Computed values

With r2SCAN+rVV10, we obtain for Hf2B3 (No. 63) a transport spin polarization (negative if minority spins dominate) of 0.00 %, an rms group velocity of electrons at the Fermi energy of 6.03 10⁵ m/s, a smallest principal plasma frequency of 3.81 eV, a product of bulk resistivity and electron mean free path of 16.8 10⁻¹⁶ Ω m², a ρ × λ (best axis) of 11.6 10⁻¹⁶ Ω m² and a worst-axis ρλ product of 22.5 10⁻¹⁶ Ω m².
With anisotropic Eliashberg theory in r2SCAN, we obtain for NdZnSi (P-6m2) an anisotropic Migdal–Eliashberg critical temperature T_c calculated with r²SCAN of 0.7 K.
With r2SCAN, harmonic, we obtain for LiPdGe (No. 194) a min ω_opt(Γ) (r2SCAN, < 0 if imaginary) of -7 1/cm, a highest zone-centre mode frequency from r²SCAN, neglecting LO–TO splitting of 421 1/cm, a lowest phonon frequency at cell-doubling wave vectors from r2SCAN (negative values denote imaginary modes) of 37 1/cm and a maximum phonon energy ħω_max (r²SCAN) of 434 1/cm.
With r2SCAN+rVV10, we obtain for LiGaTe2 (No. 115) an E_f of -0.69 eV atom⁻¹.
With HSE06, with r2SCAN's spin-orbit correction, we obtain for KZnInAs2 (No. 62) (wavelength: 940, thickness: 600, diameter: 5, bias: 1.2, gap: HSE06, bands: hse06) a calculated bandgap of the photodiode absorber of 0.85 eV.
With r2SCAN+rVV10, we obtain for RuN3Cl2 (No. 2) a bulk modulus of 24 GPa.
With r2SCAN+rVV10, we obtain for LaInBiAs (No. 11) a volume of 28.1 Å³/atom.
With DFT-r2SCAN, we obtain for K2Na2Sr2Hg2BiSbAs2 (No. 6) an E_f of -0.74 eV atom⁻¹.
With r2SCAN, from the Fermi surface, we obtain for Sn5Te6 (No. 166) an average unscreened plasma frequency of 2.50 eV.
With DFT-r2SCAN, we obtain for the Au2Be (105) surface (No. 139) a specific surface energy of 1.02 J m⁻².
With DFT-r2SCAN, we obtain for Cu2InAlSe3S (No. 1) an E_f of -0.69 eV atom⁻¹.
Calculations on full-Heusler MnCo2As with DFT-r2SCAN yield a bulk modulus of 197 GPa.
With DFT-r2SCAN, we obtain for the (110) surface of Th4TiGe4MoN14 (P1) a specific surface energy of 1.62 J m⁻².
With DFT-r2SCAN, we obtain for CsSi8H (No. 11) a bulk modulus of 51 GPa.
With DFT-HSE06, we obtain for HoCu3CrTi3O12 (R-3) (temperature: 300) a relative weight of the four-phonon channel in the scattering of phonons that carry heat, from HSE06-based Boltzmann transport at room temperature of 16.0 % and a κ-weighted median phonon MFP (HSE06, BTE, 300 K) of 3.4 nm.
With r2SCAN+rVV10, we obtain for K4Pd (No. 63) a bulk modulus of 5 GPa.
Calculations on Ag2ZnSiTe4 (No. 121) with DFT-r2SCAN yield a bulk modulus of 47 GPa.
With r2SCAN+U+rVV10, we obtain for MgNiO3 (No. 148) a m_h* along the lightest direction of 4.52 m_e, a hole effective mass in the heaviest direction of 5.56 m_e, a splitting between the spin-up and spin-down valence band maxima of 0.00 eV and a vertical energy spacing from the valence band edge to the next band below of 0.22 eV.
Calculations on Al3Si5As3 (No. 160) with DFT-r2SCAN yield a magnetic moment per atom of 0.00 μB/atom.
Calculations on Al4GeO8 (No. 115) (temperature: 300) with DFT-HSE06 yield a c-axis lattice thermal conductivity at room temperature from the Boltzmann transport equation with HSE06 of 30.87 W/(m K).
With DFT-r2SCAN, we obtain for the YCoC (102) surface (No. 47) a specific surface energy of 2.04 J m⁻².
Calculations on Ag4Cd4Ga3AlTe6Se6 (P1) with DFT-r2SCAN yield an E_f of -0.52 eV atom⁻¹.
With DFT-r2SCAN, we obtain for the Ni11BeGe4 (112) surface (No. 139) (non-spin-polarized) a specific surface energy of 1.61 J m⁻².
Calculations on SrC3I (P21/m) with DFT-r2SCAN yield a bulk modulus of 51 GPa.